First-principles data

Task: estimate the HSE06, as a correction to r2SCAN+rVV10 result for CuAl3P2Se2(001) surface (P-4m2, No. 115).
Answer: ionisation energy by HSE06 5.41 eV and electron affinity by HSE06 at the most stable face 3.52 eV

Task: estimate the r²SCAN result for Mn6CuGeN2 (P4/mmm).
Answer: formation energy -0.35 eV per atom

Task: estimate the rev-vdW-DF2 result for bismuth-I.
Answer: magnetic moment 0.00 μB per atom

Q: What does r2SCAN+rVV10 give for Sm3BiO6 (R-3)?
A: The formation energy is -3.12 eV per atom.

Task: estimate the r²SCAN result for Na6PdSi2(11-26) surface (R-3m, No. 166).
Answer: surface energy 0.45 J/m²

Q: What does r²SCAN give for Zn2GeSe4(100) surface (I-42m, No. 121)?
A: The surface energy is 0.38 J/m².

Q: What does r²SCAN give for Co4Ir (I4/m, No. 87)?
A: The bulk modulus is 218 GPa.

Q: What does r2SCAN+rVV10 give for the (010) surface of KHgBr3 (C2/c)?
A: The adsorption energy of CO by the try's functional is -0.261 eV.

Task: estimate the r2SCANh result for Zn8ZrSn15O40 (Cm, No. 8).
Answer: magnetic moment 0.00 μB per atom

Task: estimate the r²SCAN result for LiIrO3 (Pmma, No. 51).
Answer: formation energy -1.25 eV per atom

Task: estimate the r²SCAN result for L12 ScGa3 (Pm-3m, No. 221).
Answer: mean surface energy of the equilibrium shape 0.877 J/m², share of the equilibrium shape on its main form of face 82 %, flatness of the equilibrium shape 1, elongation of the equilibrium shape 1, sphericity of the equilibrium shape 0.91 and formation energy of a 5 nm particle -0.391 eV per atom

Task: estimate the HSE06 result for SnVO4 (Cmmm) (remark: the magnetic order is undecided).
Answer: largest atomic moment 0.81 μB, magnetisation 0.18 T and lead of parallel spins over the best other order 0.0 meV per magnetic atom